Simulation summary

1. rhombohedral BaSrPdCu (R3m): r²SCAN+rVV10 nearest neighbours (Pd–Cu) 2.55 Å, nearest neighbours (Sr–Cu) 3.18 Å, nearest neighbours (Ba–Pd) 3.28 Å
2. trigonal cesium scandium molybdate (P-3m1): DFT-r2SCAN nearest neighbours (Mo–O) 1.72 Å, nearest neighbours (Sc–O) 2.09 Å, nearest neighbours (Cs–O) 3.27 Å
3. MgMo2O7 (P21/c): DFT-r2SCAN nearest neighbours (Mo–O) 1.70 Å, nearest neighbours (Mg–O) 2.03 Å
4. hexagonal molybdenum sulfide selenide (P-6m2): r²SCAN+rVV10 nearest neighbours (Mo–S) 2.42 Å, nearest neighbours (Mo–Se) 2.51 Å
5. Ba3FeO5 (Pnma): DFT-r2SCAN nearest neighbours (Fe–O) 1.76 Å, nearest neighbours (Ba–O) 2.57 Å
6. cubic Bi12NiO20 (I23): DFT-r2SCAN nearest neighbours (Ni–O) 1.81 Å, nearest neighbours (Bi–O) 2.08 Å
7. monoclinic FeVCl6 (C2/c): r²SCAN+U+rVV10 nearest neighbours (V–Cl) 2.37 Å, nearest neighbours (Fe–Cl) 2.38 Å
8. monoclinic Ag3InBr8 (C2/m): r²SCAN+rVV10 nearest neighbours (Ag–Br) 2.62 Å, nearest neighbours (In–Br) 2.66 Å